crystal	case	functional	remark	CuBiP₂S₆ layer strain (biaxial) [%]	magnitude of the electrostatic potential step across a lone CuBiP2S6 layer on this lattice [V]	WS₂ layer strain (biaxial) [%]
monolayer WS2 on a polar monolayer of CuBiP2S6	2×2 on 1×1 cells, the polar layer strained to fit	r²SCAN+rVV10	not checked against measurements	1.55	0.278	0.00